First-principles data

4H-SiC (P63mc), Si on C's site next to interstitial F, 4H polytype, charge 0, spin 1/2, on the hexagonal site of C, about Cs symmetry, nucleus: Si with 1 F at 1.90 Å and 4 Si at 2.18 to 2.24 Å, part of the defect and with the most spin | DFT-HSE06 (remark: this charge is never the stable one; the isotropic part lacks core polarization) | isotropic ²⁹Si hyperfine coupling a -15.8 MHz | axial ²⁹Si hyperfine coupling b (A∥ = a + 2b) -34.0 MHz
diamond cubic Si (Fd-3m), Se on Si's site next to Se on Si's site, charge +1, spin 1/2, about D3d symmetry, nucleus: Si with 4 Si at 2.35 to 2.36 Å, 4.41 Å from the atom with the most spin, mean of 6 alike | DD-PBE0 on HSE06 geometries (remark: probably depends on the cell's size; sensitive to the k-mesh; the isotropic part lacks core polarization) | isotropic ²⁹Si hyperfine coupling a -7.94 MHz | axial ²⁹Si hyperfine coupling b (A∥ = a + 2b) 0.05 MHz